First-principles data

formula	symmetry	case	method	result
MoPtNi2	I-4m2	-	DFT-r2SCAN	density 13.22 g/cm³; mean distance to the nearest neighbour 2.577 Å; lattice constant a 3.644 Å; lattice constant c 7.728 Å; mean distance from the Pt site to its 12 nearest neighbours 2.629 Å
In3 Pt1 Sn8	Pm-3m, No. 221	-	DFT-r2SCAN	formation energy 0.03 eV per atom
zinc-blende SiGe	F-43m	+2.25% uniaxial strain along [110], other dimensions held	DFT-HSE06	theoretical smallest direct gap 2.127 eV; energy relative to the unstrained cell 5.780 meV/atom; uniaxial stress, positive in tension 3.774 GPa
Ga1 Ge1 In1 Te3	I4mm, No. 107	biaxial ε_∥ = +2%, (100) plane	SCAN+rVV10	energy relative to the unstrained cell 3.518 meV/atom; mean in-plane stress, positive in tension 1.220 GPa